First-principles data

CH$_{3}$C(CH)O* on Al-terminated RuAl(100) by r²SCAN+rVV10//rev-vdW-DF2 (remark: the same calculation in rev-vdW-DF2 missed its lab check) → ΔE$_{f}$ (vs. CH$_{4}$(g), H$_{2}$O(g), H$_{2}$(g)) 2.34 eV
interstitial N$_{2}$ molecule in 4:2:3 amorphous In-Ga-Zn oxide (ratio In:Ga:Zn), at a site beside a void where it rests at charge 0 as an N2 molecule, with N bonded to Zn at 2.23 Å, and N bonded to Zn at 2.36 Å, Fermi level at the conduction band minimum, against N2 gas by HSE06 (remark: a learned potential made the glass; not checked against measurements; without dispersion; one site in one model) → E$_{form}$, charge state 0 1.80 eV
SiH2Cl adsorbed on Si-terminated ZrSi2(021) (axes c < a < b) by optB88-vdW//rev-vdW-DF2 (remark: the same calculation in rev-vdW-DF2 missed its lab check) → ΔE$_{f}$ (vs. SiH$_{4}$(g), HCl(g), H$_{2}$(g)) -1.92 eV
CH$_{3}$O/θ-CuAl$_{2}$(001) (Al-terminated) by RPBE//rev-vdW-DF2 (remark: the same calculation in rev-vdW-DF2 missed its lab check) → ΔE$_{f}$ (vs. CH$_{4}$(g), H$_{2}$O(g), H$_{2}$(g)) 0.22 eV
adsorbed CH$_{2}$OH on Si-terminated tetragonal MoSi$_{2}$(112) by r²SCAN+rVV10//rev-vdW-DF2 (remark: the same calculation in rev-vdW-DF2 missed its lab check) → ΔE$_{f}$ (vs. CH$_{4}$(g), H$_{2}$O(g), H$_{2}$(g)) 0.68 eV
fluorine interstitial (F_i) in low-density amorphous InGaZnO$_{4}$, density 4.75 g/cc, fluoride site at q = -1, F–In bond lengths 2.26 and 2.28 Å, Fermi level at the CBM, referenced to ½F$_{2}$ by r2SCAN (remark: a learned potential made the glass; not checked against measurements; one site in one model) → E$_{form}$, charge state -1 -3.53 eV
SiH$_{3}$ on O-precovered Ru(0001) (7.9 O/nm²), slab area 1.02 × 10⁻¹⁴ cm² per cell by r²SCAN+rVV10//rev-vdW-DF2 (remark: the same calculation in rev-vdW-DF2 missed its lab check on clean surfaces) → energy of formation from SiH$_{4}$(g) and H$_{2}$(g) -1.96 eV, weakening of adsorption relative to the clean surface (positive if weaker) 1.02 eV
CH$_{3}$N(CH$_{2}$)CHCH(O)N(CH$_{3}$)CH$_{3}$ on the (0001) surface of cobalt by rev-vdW-DF2 (remark: this method missed its lab check) → formation energy ΔE$_{f}$ with respect to gaseous CH$_{4}$, NH$_{3}$, H$_{2}$O and H$_{2}$ 5.66 eV
CCHCHCC(C)O on the (211) surface of iridium by rev-vdW-DF2 (remark: this method missed its lab check) → ΔE$_{f}$ (vs. CH$_{4}$(g), H$_{2}$O(g), H$_{2}$(g)) 6.61 eV
Cl at an interstitial site in amorphous In-Ga-Zn oxide (In:Ga:Zn = 10:1:1 at. ratio), at a site where it rests at charge -1 as a chloride ion, with Cl bonded to In at 2.59 Å, In at 2.82 Å, In at 2.86 Å, In at 2.91 Å, Fermi level at the conduction band minimum, against ½Cl2 by HSE06 (remark: a learned potential made the glass; not checked against measurements; one site in one model) → E$_{form}$, charge state -1 0.38 eV
cyclo[CH2CH2CHCHCH] adsorbed on Si/Ti-terminated C54-TiSi2(131) (axes a < b < c) by rev-vdW-DF2 (remark: this method missed its lab check) → energy of formation from CH$_{4}$(g) and H$_{2}$(g) 4.05 eV
C$_{2}$H$_{5}$ on the mixed aluminum/rhodium-terminated RhAl (110) surface by rev-vdW-DF2 (remark: this method missed its lab check) → energy of formation from CH$_{4}$(g) and H$_{2}$(g) 1.27 eV
CH$_{2}$CC on the (111) surface of copper by rev-vdW-DF2 (remark: this method missed its lab check) → energy of formation from CH$_{4}$(g) and H$_{2}$(g) 5.03 eV
cyclo[C(CH2CH3)CH2CHCHCHCH] adsorbed on Mo(111) by optB88-vdW//rev-vdW-DF2 (remark: the same calculation in rev-vdW-DF2 missed its lab check) → energy of formation from CH$_{4}$(g) and H$_{2}$(g) 5.44 eV
O_i defect in amorphous In-Zn oxide, cation ratio In:Zn = 1:1, site geometry at q = 0: peroxide, O(1)–Zn 2.12 Å, O(1)–In 2.19 Å, O(2)–In 2.25, 2.34, 2.55 Å, E$_{F}$ = E$_{C}$, ½O$_{2}$ reference by HISS (remark: a learned potential made the glass; not checked against measurements, and a related check on crystals missed; one site in one model; includes a lasting rearrangement of the glass) → E$_{form}$, charge state -2 -1.01 eV
interstitial H near SiO$_{2}$ on Si-strained Si$_{0.75}$Ge$_{0.25}$(110), 0.1 Å into the Si0.75Ge0.25 from interface 2, bonded to 1 O at charge +1, bonded to 1 Si at charge -1, Fermi level at the VBM of Si0.75Ge0.25, against H2 molecules by HSE06 (remark: one site in one model; not checked against measurements) → E$_{form}$(q = 0) 1.47 eV, E$_{form}$(q = -1) 1.70 eV
SiClI* on Si-terminated NbSi$_{2}$(10$\bar{1}$2) by r²SCAN+rVV10//rev-vdW-DF2 (remark: the same calculation in rev-vdW-DF2 missed its lab check; some starts fell apart, so it may be short-lived) → formation energy ΔE$_{f}$ with respect to gaseous HCl, SiH$_{4}$, HI and H$_{2}$ -2.37 eV
interstitial N$_{2}$ molecule in 2:1:1 amorphous In-Ga-Zn oxide (ratio In:Ga:Zn), at a site beside a void where it rests at charge 0 as an N2 molecule, with N bonded to In at 2.53 Å, and N bonded to Zn at 2.36 Å, In at 2.61 Å, Fermi level at the conduction band minimum, against N2 gas by DD-PBE0 (remark: a learned potential made the glass; not checked against measurements; without dispersion; one site in one model) → E$_{form}$, charge state 0 1.61 eV
Cl at an interstitial site in amorphous In-Ga-Zn oxide (In:Ga:Zn = 3:1:1 at. ratio), site-averaged, E$_{F}$ at the CBM, relative to ½Cl$_{2}$ by DD-PBE0 (remark: a learned potential made the glass; not checked against measurements) → E$_{form}$, charge state -1 -0.82 eV
an interstitial N2 molecule in amorphous In-Ga-Zn oxide (In:Ga:Zn = 5:1:6), at a site beside a void where it rests at charge 0 as an N2 molecule, with N bonded to no metal, and N bonded to Zn at 2.46 Å, Fermi level at the conduction band minimum, against N2 gas by HSE06 (relaxed in HSE06) (remark: a learned potential made the glass; not checked against measurements; without dispersion; one site in one model; includes a lasting rearrangement of the glass) → E$_{form}$, charge state 0 1.46 eV
Zr monovacancy in a-Ru$_{50}$Zr$_{50}$, avg. over sites by RPBE on r²SCAN geometries (remark: not checked against measurements; a learned potential made the glass; only 1 site gave a value; sites were chosen for an easy hop of the host's atom) → formation energy under Zr-rich conditions (μ_Zr set to bulk Zr) 2.94 eV
C2 on the Sc/Si-terminated ScSi(010) surface (c < a < b setting) by r²SCAN+rVV10//rev-vdW-DF2 (remark: the same calculation in rev-vdW-DF2 missed its lab check) → energy of formation from CH$_{4}$(g) and H$_{2}$(g) 3.50 eV
self-trapped holes (a peroxide at charge +2) in amorphous In-Ga oxide (In:Ga = 2:1), on atoms within a few Å of an O site at the top of the valence band, originally bonded to In at 2.14 Å, In at 2.19 Å, In at 2.20 Å, In at 2.27 Å, Fermi level at the conduction band minimum, against the perfect film by r2SCAN (remark: a learned potential made the glass; not checked against measurements, and a related check on crystals missed; a single hole may be bound too weakly; one site in one model) → E$_{form}$, charge state +1 1.19 eV
CCO adsorbed on Ni(111) by optB88-vdW//rev-vdW-DF2 (remark: the same calculation in rev-vdW-DF2 missed its lab check) → ΔE$_{f}$ (vs. CH$_{4}$(g), H$_{2}$O(g), H$_{2}$(g)) 2.93 eV
O_i defect in amorphous In-Ga oxide, cation ratio In:Ga = 3:1, site that forms a peroxide in charge state 0, with O–In bond lengths of 2.23 and 2.24 Å for one O and 2.07 and 2.17 Å for the other, E$_{F}$ at the CBM, referenced to ½O$_{2}$ by HSE06 (remark: a learned potential made the glass; not checked against measurements, and a related check on crystals missed; a single hole may be bound too weakly; one site in one model) → E$_{form}$, charge state -1 0.77 eV
an interstitial O2 molecule in amorphous In-Ga-Zn oxide (In:Ga:Zn = 3:1:2), mean over sites beside voids, Fermi level at the conduction band minimum, against O2 gas by r2SCAN (remark: a learned potential made the glass; not checked against measurements, and a related check on crystals missed; without dispersion) → E$_{form}$, charge state 0 0.81 eV, E$_{form}$, charge state -1 0.41 eV, E$_{form}$, charge state -2 0.29 eV
CHC* on the Mo/N-terminated β-Mo$_{2}$N(001) surface by RPBE//rev-vdW-DF2 (remark: the same calculation in rev-vdW-DF2 missed its lab check) → energy of formation from CH$_{4}$(g) and H$_{2}$(g) 2.85 eV
CF$_{3}$CO on the (111) surface of rhodium by RPBE//rev-vdW-DF2 (remark: the same calculation in rev-vdW-DF2 missed its lab check) → formation energy ΔE$_{f}$ with respect to gaseous H$_{2}$O, CH$_{4}$, HF and H$_{2}$ 5.10 eV
CoCl adsorbed on Al/Co-terminated CoAl(110) by rev-vdW-DF2 (remark: this method missed its lab check; the program warned about an electronic state) → ΔE$_{f}$ (vs. Co(s), HCl(g), H$_{2}$(g)) -0.55 eV
CCHCC on the (110) surface of tungsten by optB88-vdW//rev-vdW-DF2 (remark: the same calculation in rev-vdW-DF2 missed its lab check) → energy of formation from CH$_{4}$(g) and H$_{2}$(g) 3.46 eV
Al(Me-amd)(CH$_{3}$) adsorbed on Al/Sc-terminated Al$_{3}$Sc(111), Me-amd: N,N'-dimethylacetamidinate by RPBE//rev-vdW-DF2 (remark: the same calculation in rev-vdW-DF2 missed its lab check) → formation energy relative to Al(s), CH$_{4}$(g), NH$_{3}$(g) and H$_{2}$(g) 4.90 eV
near-interface V_O, SiO$_{2}$ on Si-strained Si$_{0.5}$Ge$_{0.5}$(001), in a-SiO$_{2}$, 3.0 Å from interface 2, site bonded to 2 Si, E$_{F}$ at the Si$_{0.5}$Ge$_{0.5}$ VBM, referenced to molecular O$_{2}$ by HSE06 (remark: one site in one model; not checked against measurements) → E$_{form}$(q = 0) 6.13 eV